Computed values

formula, method, remark, energy of the defect at the boundary minus that of the same defect in bulk NiAl [eV]
substitutional P–V_Ni pair diffusion along the Σ3 (112)[1-10] symmetric tilt grain boundary in CsCl-type NiAl, r2SCAN, not checked against measurements, -1.22